LaPtGaN (P4/nmm, #129) was studied in PET-OMat-S (machine-learned potential), where its elastic constant C44 equals 61.97 GPa, its Poisson's ratio (Hill average) equals 0.320, its longitudinal speed of sound in a polycrystal equals 4.381 km/s, its transverse speed of sound in a polycrystal equals 2.252 km/s and its elastic Debye temperature equals 286.8 K.
Within PET-OMat-S (machine-learned potential), Pt5NiCu4 (P4/mmm, #123) is found to have a formation energy of -0.12 eV/atom.
BaAg2GaSe4 (I-42m) was studied in r²SCAN, where its density of states within about 0.2 eV of the Fermi level equals 0.379 states/eV per atom.
Within vdW-DF-C09, SrCaIrAuIn4 (P1, #1) (+2% equibiaxial strain in (001)) is found to have a density of states within about 0.4 eV of the Fermi level of 0.483 states/eV per atom.
TaW2Mo3Co7 (R3m, #160) was studied in r²SCAN, where its volume equals 13.0 Å³/atom.
Ga4AlP3Sb2 (Imm2, #44) was studied in r²SCAN, where its lattice constant a equals 4.052 Å, its lattice constant b equals 4.056 Å, its lattice constant c equals 28.63 Å, its density equals 4.533 g/cm³ and its mean distance to the nearest neighbour equals 2.462 Å.
Within GGA-PBEsol, NbVNi6 (P-6m2, #187) is found to have a volume of 11.4 Å³/atom.
Within HSE12+SOC, HfNb3In2 (P1, #1) (-2% equibiaxial strain in (001)) is found to have a calculated band gap of 0.00 eV.